HSE run on wurtzite GaN (P63mc), Ge on Ga's site next to interstitial H finished: pairing energy (Ge_Ga^{+} + H_i^{+} -> (Ge_Ga–H_i)^{2+}, isolated defects minus complex) = -0.44 eV, pairing energy (Ge_Ga^{+} + H_i^{-} -> (Ge_Ga–H_i)^{0}, isolated defects minus complex) = 0.71 eV
r²SCAN run on ordered Hf0.5Zr0.5O2 (Pc), W substitutional on Hf next to a La substitutional on Zr, an ordered alloy (remark: some electrons of La_Zr–W_Hf(-4) may be the host's own; some electrons of W_Hf(-3) may be the host's own) finished: pairing energy (La_Zr^{-} + W_Hf^{3-} -> (La_Zr–W_Hf)^{4-}, isolated defects minus complex) = -0.09 eV
r²SCAN run on alpha-quartz GeO2 (P3121), N substitutional on O next to a N substitutional on O finished: pairing energy (N_O^{0} + N_O^{+} -> (N_O–N_O)^{+}, isolated defects minus complex) = 2.64 eV, pairing energy (N_O^{0} + N_O^{0} -> (N_O–N_O)^{0}, isolated defects minus complex) = 0.92 eV, pairing energy (N_O^{-} + N_O^{-} -> (N_O–N_O)^{2-}, isolated defects minus complex) = -0.51 eV
HSE run on monoclinic HfO2 (P21/c), interstitial N next to interstitial N (remark: N_i–N_i(-6) can rearrange into a lower defect; N_i–N_i(-6) is lower with its parts further apart; the host may rearrange around N_i–N_i(-6); N_i–N_i(-6) may not be converged; N_i(-3) can rearrange into a lower defect; the host may rearrange around N_i(-3); N_i can rearrange into a lower defect) finished: pairing energy (E_F at the CBM, isolated defects minus complex) = -1.37 eV
HSE run on 4H-SiC, Cl substitutional on C next to a C antisite on the Si site (remark: C_Si–Cl_C can rearrange into a lower defect) finished: pairing energy (C_Si^{0} + Cl_C^{3+} -> (C_Si–Cl_C)^{3+}, isolated defects minus complex) = 1.54 eV, pairing energy (C_Si^{0} + Cl_C^{2+} -> (C_Si–Cl_C)^{2+}, isolated defects minus complex) = 2.45 eV, pairing energy (C_Si^{0} + Cl_C^{+} -> (C_Si–Cl_C)^{+}, isolated defects minus complex) = 2.64 eV, pairing energy (C_Si^{0} + Cl_C^{0} -> (C_Si–Cl_C)^{0}, isolated defects minus complex) = 2.53 eV
HSE run on Si, Li interstitial next to Pt at a substitutional site finished: pairing energy (E_F at the VBM, isolated defects minus complex) = -0.08 eV, pairing energy (E_F at midgap, isolated defects minus complex) = 0.45 eV, pairing energy (E_F at the CBM, isolated defects minus complex) = 0.99 eV, pairing energy (neutral pair from neutral constituents, isolated defects minus complex) = 1.02 eV
PBE0 run on bixbyite In2O3 (Ia-3), Mo on In's site next to Zn on In's site finished: pairing energy (Mo_In^{3+} + Zn_In^{-} -> (Mo_In–Zn_In)^{2+}, isolated defects minus complex) = 1.39 eV, pairing energy (Mo_In^{2+} + Zn_In^{-} -> (Mo_In–Zn_In)^{+}, isolated defects minus complex) = 1.03 eV
HSE run on zinc-blende GaP (F-43m), N on P's site next to interstitial H finished: pairing energy (E_F at the VBM, isolated defects minus complex) = 1.14 eV, pairing energy (E_F at midgap, isolated defects minus complex) = 1.14 eV, pairing energy (E_F at the CBM, isolated defects minus complex) = 0.55 eV, pairing energy (neutral pair from neutral constituents, isolated defects minus complex) = 1.42 eV
HSE run on alpha-Al2O3 (R-3c), N on O's site next to N on O's site finished: pairing energy (N_O^{+} + N_O^{+} -> (N_O–N_O)^{2+}, isolated defects minus complex) = 2.88 eV, pairing energy (N_O^{0} + N_O^{+} -> (N_O–N_O)^{+}, isolated defects minus complex) = 2.04 eV, pairing energy (N_O^{0} + N_O^{0} -> (N_O–N_O)^{0}, isolated defects minus complex) = 0.98 eV, pairing energy (N_O^{-} + N_O^{0} -> (N_O–N_O)^{-}, isolated defects minus complex) = 0.32 eV, pairing energy (N_O^{-} + N_O^{-} -> (N_O–N_O)^{2-}, isolated defects minus complex) = -0.45 eV
HSE run on m-ZrO2, Y substitutional on Zr next to a F substitutional on O (remark: the host may rearrange around Y_Zr(+1)) finished: pairing energy (Fermi level at the host's own trapped hole's level, isolated defects minus complex) = 0.10 eV
HSE run on α-quartz SiO2 (P3221), F interstitial next to a B substitutional on Si (remark: B_Si–F_i can rearrange into a lower defect; F_i can rearrange into a lower defect) finished: pairing energy (B_Si^{-} + F_i^{0} -> (B_Si–F_i)^{-}, isolated defects minus complex) = 0.64 eV
HSE run on InP, Be substitutional on In next to a Be substitutional on In (remark: the host may rearrange around Be_In–Be_In(0)) finished: pairing energy (Be_In^{-} + Be_In^{-} + 2 h⁺ -> (Be_In–Be_In)^{0}, isolated defects minus complex) = 0.43 eV
HSE run on zinc-blende GaAs (F-43m), Be on Ga's site next to Ga on As's site finished: pairing energy (E_F at the VBM, isolated defects minus complex) = 0.64 eV, pairing energy (E_F at midgap, isolated defects minus complex) = 0.18 eV, pairing energy (E_F at the CBM, isolated defects minus complex) = -0.96 eV, pairing energy (neutral pair from neutral constituents, isolated defects minus complex) = 0.75 eV
PBE0 run on beta-Si3N4 (P63/m), C on N's site next to interstitial O finished: pairing energy (C_N^{+} + O_i^{+} -> (C_N–O_i)^{2+}, isolated defects minus complex) = 2.60 eV, pairing energy (C_N^{+} + O_i^{0} -> (C_N–O_i)^{+}, isolated defects minus complex) = 2.07 eV, pairing energy (C_N^{0} + O_i^{0} -> (C_N–O_i)^{0}, isolated defects minus complex) = 1.90 eV, pairing energy (C_N^{-} + O_i^{0} -> (C_N–O_i)^{-}, isolated defects minus complex) = 2.53 eV
r²SCAN run on sinoite (Si2N2O), O vacancy next to a N antisite on the O site finished: pairing energy (N_O^{0} + V_O^{2+} -> (N_O–V_O)^{2+}, isolated defects minus complex) = 0.08 eV, pairing energy (N_O^{0} + V_O^{+} -> (N_O–V_O)^{+}, isolated defects minus complex) = 0.71 eV, pairing energy (N_O^{0} + V_O^{0} -> (N_O–V_O)^{0}, isolated defects minus complex) = 0.00 eV, pairing energy (N_O^{-} + V_O^{0} -> (N_O–V_O)^{-}, isolated defects minus complex) = 0.03 eV, pairing energy (N_O^{-} + V_O^{-} -> (N_O–V_O)^{2-}, isolated defects minus complex) = -0.46 eV
HSE run on InGaZnO4 (P2/m), W substitutional on In next to a Hf substitutional on In, an ordered alloy finished: pairing energy (Hf_In^{+} + W_In^{2+} -> (Hf_In–W_In)^{3+}, isolated defects minus complex) = -0.37 eV, pairing energy (Hf_In^{+} + W_In^{+} -> (Hf_In–W_In)^{2+}, isolated defects minus complex) = -0.15 eV